Calculations on Zn3Cu2Ir3 [No. 71] with r2SCAN yield a near-Fermi-level density of states (DOS, window half-width ≈ 0.2 eV) of 0.561 states/eV per atom.

With r2SCAN, we obtain for FeMnGe [No. 194] (under 6 GPa pressure) a near-Fermi-level density of states (DOS, window half-width ≈ 0.2 eV) of 1.013 states/eV per atom, a spin polarization around the Fermi energy of -69.66 % and a largest local spin magnetic moment μ_spin of 3.448 Bohr magnetons.

Calculations on InBa5 [No. 123] with HSE06 yield a near-Fermi-level density of states (DOS, window half-width ≈ 0.2 eV) of 0.990 states/eV per atom.

Calculations on Pt2TaS3Se3 [No. 8] with SG4 yield a near-Fermi-level density of states (DOS, window half-width ≈ 0.2 eV) of 0.496 states/eV per atom.